DFT results

* spinel GeCu2O4 (space group I41/amd, tetragonal), Ni_Cu center, sublattice concentration 1/8: HISS (remark: not the ground state) calculated largest gap near E_F 4.134 eV, calculated gap between the highest occupied and lowest unoccupied levels 4.134 eV, net spin magnetic moment per cell 9 μB, largest single-site spin moment (m_max) 1.760 μB